amorphous In-Ga-Zn oxide (In:Ga:Zn = 2:1:3), In atom (bonded to 5 O; to 6 O without the defect; 2.54 Å from the defect) at an O vacancy (charge 0; the missing O was bonded to 3 In and 1 Zn; nearest metals In at 1.9 Å, Zn at 2.3 Å, In at 2.4 Å, In at 2.5 Å and Zn at 2.8 Å) by r2SCAN meta-GGA (remark: not checked against measurements; a learned potential made the glass; it may ionize in a larger cell; with the core hole its sign may differ) -> initial-state In 1s core-level binding energy shift relative to the In average in the defect-free film 0.62 eV, initial-state In 1s core-level binding energy shift relative to the same atom in the defect-free structure 0.34 eV
amorphous indium gallium zinc oxide with an atomic ratio of In:Ga:Zn = 4:1:1, O atom (bonded to 1 In and 2 Ga; to 2 In and 2 Ga without the defect; 3.87 Å from the defect) at an O vacancy (charge +2; the missing O was bonded to 2 In and 1 Ga; nearest metals Ga at 2.2 Å, In at 2.3 Å, In at 2.4 Å, Zn at 3.0 Å and In at 3.0 Å) by HSE06 on r²SCAN geometries (remark: such values missed their lab check; a learned potential made the glass; includes a lasting rearrangement of the glass) -> C_Q (e²qQ/h) of ¹⁷O 6.26 MHz
germanium(II) telluride (space group R3m, #160), polar rhombohedral structure, in uniaxial strain normal to (11-20), lateral lattice held by r2SCAN meta-GGA (remark: past the first instability in r2SCAN) -> deformation energy ΔE at 24% strain in tension 266.2 meV per atom, deformation energy ΔE at 27% strain in tension 313.4 meV per atom, deformation energy ΔE at 30% strain in tension 359.5 meV per atom
initially unpassivated ZrN(100) with hydrogen adsorbed to an areal density of 19.1 atoms/nm², reaction 1/2 H2(g) → H(surface), A = 0.84 nm² per surface cell by RPBE//r²SCAN+rVV10 (remark: not checked against measurements; a rebuilt layer, which a real surface needn't reach) -> coverage-averaged reaction energy, 0 → this coverage 0.06 eV, interval-averaged reaction energy (coverage from 14.3/nm² to the current coverage) 0.08 eV
V_O near the interface of orthorhombic HfO2 with its (100) face on amorphous SiO2, 4.6 Å from interface 2 in a-SiO2, coordinated by 2 Si by r2SCAN meta-GGA (remark: one site in one model; shallow levels aren't counted) -> stable charge state with the Fermi level at the VBM of orthorhombic HfO2 2 e, equilibrium defect charge state for EF at the orthorhombic HfO2 CBM 0.00 e
(NH2 + H)/Si(100)-(2×1) with one pair on every dimer and all pairs oriented alike along the row, band of the torsion of CH3 bonded to C (mixed with the motion of the slab's own bonds; one mode per cell) at the reacting site after the step N-H* + Hf(NEtMe)4 → N-Hf(NEtMe)3* + HNEtMe, A_cell = 1.2 nm² by DFT (PBEsol) (remark: not checked against measurements; the product may have lower forms; less sure, as it couples to atoms that were held; rough, from few k-points) -> IR band intensity per simulation cell (sum over both field directions parallel to the surface) 9.8 km/mol
beta-trisilicon tetranitride, Si antisite on the N site neighboring a Si antisite on the N site, lowest formation energy configuration for each q by HSE06 hybrid DFT (remark: its two charges lie on unlike sites or axes; not checked against measurements) -> transition level ε(0/2-) measured from the VBM 4.93 eV, pressure coefficient of the (0/-2) transition level relative to the valence band maximum -31 meV/GPa, d[EC − ε(0/-2)]/dP 45 meV/GPa
amorphous In-Zn oxide (In:Zn = 5:1), O atom (bonded to 3 In and 1 Zn; to 3 In without the defect; 2.93 Å from the defect) at interstitial H (charge -1; as a hydroxyl; nearest metals In at 2.6 Å, In at 2.6 Å, In at 2.7 Å, Zn at 2.9 Å and In at 2.9 Å) by LAK on r²SCAN geometries (remark: such values missed their lab check; a learned potential made the glass; it may ionize in a larger cell; metals trap two of the electrons, and in HSE06 such forms are almost never as stable as charge +1; includes a lasting rearrangement of the glass) -> C_Q (e²qQ/h) of ¹⁷O -1.81 MHz